r²SCAN predicts that CoPd [R3̄m] has a formation energy of 0.11 eV per atom.
r²SCAN gives TlCdO(AsO4) [C2/c] a formation energy of -1.19 eV per atom.
r²SCAN gives ZrFeCoGa [F4̄3m] a formation energy of -0.25 eV per atom.
r²SCAN gives Sc5Ag3 [P63/mcm] a formation energy of -0.14 eV per atom.
r²SCAN+U predicts that Cu3CrF8 [C2] has a formation energy of -2.07 eV per atom.
r²SCAN+rVV10 gives C₁₈H₂₂CuN₄O₆ [P1̄] a formation energy of -0.32 eV per atom.
r²SCAN gives SrYMg₂Au₄ [R3̄m] a formation energy of -0.73 eV per atom.
r²SCAN gives Pd14InAl [P4/mmm] a formation energy of -0.28 eV per atom.
r²SCAN predicts that Hf₂Cr₂Si₂C [C2/m] has a formation energy of -0.52 eV per atom.
r²SCAN+rVV10 predicts that CeH₂Cl₆ [C2/c] has a formation energy of -1.51 eV per atom.
r²SCAN predicts that BaMgGa₂Sn₂ [P3̄m1] has a formation energy of -0.38 eV per atom.
r²SCAN gives YbFe₅P₃ [Pnma] a formation energy of -0.60 eV per atom.
r²SCAN predicts that Cu6AgGa [P-6m2] has a formation energy of -0.01 eV per atom.
r²SCAN+rVV10 gives NaTlReCl₆ [P3̄1c] a formation energy of -1.26 eV per atom.
r²SCAN+rVV10 gives KGeSe₃ [P1̄] a formation energy of -0.70 eV per atom.
r²SCAN predicts that Rh₂AuGe [P4/mmm] has a formation energy of -0.26 eV per atom.